Calculated properties

[vdW-DF-cx] Y2WCo2 in Immm: electronic density of states near the Fermi level (within about 0.2 eV) = 0.881 states/eV per atom
[LDA (VWN)] Cu5Rh in No. 12: electronic density of states near the Fermi level (within about 0.2 eV) = 0.512 states/eV per atom
[MS-PBEl] Mo7Ta in No. 123, -2.4% uniaxial strain along [110], other dimensions held (remark: doubtful): electronic density of states near the Fermi level (within about 0.2 eV) = 0.479 states/eV per atom
[optB88-vdW] PbZn3Te4 in No. 221: electronic density of states near the Fermi level (within about 0.2 eV) = 0.280 states/eV per atom
[DFT (r2SCAN)] YCo2In in Pmma: electronic density of states near the Fermi level (within about 0.2 eV) = 0.679 states/eV per atom, spin polarization near EF = -30.08 %, largest local spin magnetic moment μ_spin = 1.849 μB
[DFT (PBEsol)] BaSc2FeO6 in R-3, +2.25% shear strain between [0001] and [1-100]: electronic density of states near the Fermi level (within about 0.2 eV) = 0.546 states/eV per atom, spin polarization near EF = -100 %, largest local spin magnetic moment μ_spin = 1.595 μB, E(ε) − E(0) = 0.786 meV per atom, stress in shear = 0.871 GPa
[MS2] PtRh3Ca2 in No. 166: electronic density of states near the Fermi level (within about 0.2 eV) = 0.717 states/eV per atom
[DFT-LDA] NbSc2As3 in No. 139: electronic density of states near the Fermi level (within about 0.2 eV) = 0.582 states/eV per atom
[rev-vdW-DF2] Ti2ZrSe6 in No. 162: electronic density of states near the Fermi level (within about 0.2 eV) = 0.274 states/eV per atom
[SG4] Hf2V2C3 in No. 160: electronic density of states near the Fermi level (within about 0.2 eV) = 0.531 states/eV per atom
[PBEsol+SOC] CoRh in P-3m1: electronic density of states near the Fermi level (within about 0.2 eV) = 1.300 states/eV per atom, largest local spin magnetic moment μ_spin = 1.705 μB, maximum absolute site-resolved orbital moment m_orb = 0.086 μB
[WC] GaFe6Ge in No. 187: electronic density of states near the Fermi level (within about 0.2 eV) = 0.567 states/eV per atom, spin polarization near EF = -26.65 %, largest local spin magnetic moment μ_spin = 2.225 μB
[DFT (r2SCAN)] Hf4MgN5 in No. 87, +0.75% uniaxial strain along [001]: electronic density of states near the Fermi level (within about 0.2 eV) = 0.201 states/eV per atom, E(ε) − E(0) = 0.988 meV per atom, uniaxial stress (+ tensile, − compressive) = 3.956 GPa
[hybrid DFT (HSE06)] PbZr in No. 63: electronic density of states near the Fermi level (within about 0.2 eV) = 0.412 states/eV per atom, average vF = 3.695 10⁵ m/s
[r²SCAN+SOC] GaTi2N in No. 194, -0.8% uniaxial strain along [1-100]: electronic density of states near the Fermi level (within about 0.2 eV) = 0.396 states/eV per atom
[r²SCAN+SOC] Nb2Ta3C5 in No. 71, +2.25% biaxial strain in the (010) plane: electronic density of states near the Fermi level (within about 0.2 eV) = 0.345 states/eV per atom